DFT results

| formula | symmetry | case | method | remark | E$_{vac}$ − E$_{CBM}$ [eV] | observed |
|---|---|---|---|---|---|---|
| Sc$_{4}$Se$_{3}$Te$_{3}$ | - | neutral Se vacancy (V$_\text{Se}$) (6-fold site) in a sheet, 20 atoms per supercell | DFT (PBE) | - | 4.7 | - |
| KF | - | slab cut parallel to the (001) plane, ca. 14 Å thick | HSE06@PBE | - | 0.7 | - |
| BN | #187 | ultrathin sheet, number of layers: 3 | DFT-LDA | - | 1.7 | BN (cubic, F-43m): electron affinity -0.3 eV |
| TaLuO$_{4}$(0 0 1) | #13 | 10.5 Å thick | DFT (PBE) | - | 3.0 | - |
| Cd$_{4}$CaSrSb$_{4}$(0 1 0) | #12 | 9.4 Å thick | AM05 | - | 3.0 | - |
| zincblende AlP(1 1 0) | - | 11.6 Å thick | DFT (PBEsol) | - | 4.6 | - |
| BaZrO3 | I4/mcm | (100) surface, 6.0 Å film | r2SCAN meta-GGA | - | 0.9 | - |
| perovskite ZrBaS$_{3}$(0 0 1) | - | 3.5 Å thick | DFT (PBEsol) | - | 4.1 | - |
| LiZnN | F-43m | (110) surface, 5.2 Å film | HSE06@PBE | - | 3.3 | - |
| MgHg2S3 | P3m1 | (11-20) surface, 6.2 Å film | LAK | - | 4.2 | - |
| HgCdS$_{2}$(11-20) | #156 | 8.3 Å thick | vdW-DF-cx | - | 4.6 | - |
| Ge$_{2}$Sb$_{2}$Te$_{5}$(0 1 0) | #8 | 6.1 Å thick | HSE06 hybrid DFT | - | 3.8 | - |
| cinnabar (HgS) | P3221 | (10-10) surface, 11.9 Å film | optB86b-vdW | - | 4.5 | - |
| cubic diamond (C) | - | (1 1 0) slab, slab thickness 6.3 Å, H-passivated | DFT (PBE) | - | 1.0 | - |
| ZnGaInO$_{4}$(11-20) | #160 | 6.6 Å thick | revPBE+D3(BJ) | - | 4.5 | - |
| anatase-type SnO2 | I41/amd | (001) surface, 20.8 Å film | LAK | - | 6.2 | SnO2 (phase not stated): electron affinity 4.3 eV (conduction band minimum relative to vacuum) |
| MoAsBr | - | ultrathin sheet | DFT (PBEsol) | doubtful | 5.3 | - |
| hexagonal GaTe | - | ultrathin sheet, number of layers: 2 | DFT-LDA | - | 4.3 | - |
| Cd$_{2}$As$_{2}$O$_{7}$ | - | slab cut parallel to the (110) plane, ~11 Å thick, outermost O replaced by Se | r2SCAN meta-GGA | - | 4.6 | - |
| BiAsO$_{4}$(0 0 1) | #88 | 8.9 Å thick | RPBE | - | 4.6 | - |
| BeLiAs(0 0 1) | #129 | 18.2 Å thick | vdW-DF-C09 | - | 1.9 | - |
| alpha-SnO | P4/nmm | sheet, 3 layers | vdW-DF-C09 | - | 3.8 | SnO (P4/nmm): electron affinity 3.8 eV (printed film about 4 nm thick, UPS) |
| AsSbI$_{6}$ | #146 | ultrathin sheet, 1-layer | PBEsol+D3(BJ) | - | 3.8 | - |
| rhombohedral MoS$_{2}$ | - | ultrathin sheet, number of layers: 3 | PBE+D3(BJ) | doubtful | 4.3 | MoS2 (P63/mmc): electron affinity 4 eV |